First-principles data

Within DFT-HSE06, a Si atom (bonded to 1 H at 1.48 Å and 3 Si at 2.33 to 2.34 Å; bonded to the added H; 1.9 Å into the Si from the interface) at P on Si's site with added H (charge 0; 3.2 Å into the Si from the interface) in a stack of SiO<sub>2</sub> on (001)-oriented Si (remark: one small model of the interface) is found to have a ground-state IAO charge of Si of 0.01 e.